Computed values

Crystal	Space group	Theory	Remark	Result
CaFSe2Y	No. 129	r2SCAN + spin-orbit coupling	-	spin splitting ΔE_VB 0.00 meV; valence-band spin-splitting constant 0.00 eV Å; conduction-band spin splitting 0.00 meV; spin-splitting coefficient α for conduction electrons 0.00 eV Å
CoInMn2N	No. 123	r2SCAN	-	imaginary part of the dielectric constant due to interband transitions at 0.5 eV 50; imaginary part of the dielectric constant due to interband transitions at 0.75 eV 33; imaginary part of the dielectric constant due to interband transitions at 1 eV 31; imaginary part of the dielectric constant due to interband transitions at 1.25 eV 25; imaginary part of the dielectric constant due to interband transitions at 1.5 eV 25; imaginary part of the dielectric constant due to interband transitions at 2 eV 16
Ba2S6TaV	No. 12	r2SCAN	-	formation energy -1.72 eV per atom
FeLi3MnO6	No. 5	HSE06	-	highest Fe on-site moment magnitude within atom-centered spheres 2.70 μB; highest Mn on-site moment magnitude within atom-centered spheres 2.60 μB
AlGe2La3	No. 62	r2SCAN	-	formation energy -0.81 eV per atom
Cs6F5H	No. 12	HSE06	-	calculated bandgap energy 4.65 eV
Ni2ScSi4Y	No. 38	r2SCAN	-	mean Bader basin volume V_Bader of Y 14.3 Å3; mean Bader basin volume V_Bader of Sc 11.3 Å3; mean Bader basin volume V_Bader of Ni 15.2 Å3; mean Bader basin volume V_Bader of Si 16.9 Å3
SbTmZr	No. 139	r2SCAN	4f levels left out	calculated band gap in the presence of spin-orbit coupling 0.00 eV
GeMgO3	No. 51	r2SCAN	-	m_h* along a 1.6 mₑ; m_h* (∥ c) 2.4 mₑ; m_h* (∥ b) 7.4 mₑ
cubic CaMn7O12	-	r2SCAN+U	-	average net Bader charge per Ca atom 1.63 e; average net Bader charge per Mn atom 1.85 e; average net Bader charge per O atom -1.21 e
AsI6NaTl2	No. 146	r2SCAN+rVV10	-	average net Bader charge per Na atom 0.86 e; average net Bader charge per Tl atom 0.64 e; average net Bader charge per As atom 0.69 e; average net Bader charge per I atom -0.47 e
Bi2PtRh	No. 164	r2SCAN	-	total DOS at the Fermi energy calculated with SOC 0.54 per eV per atom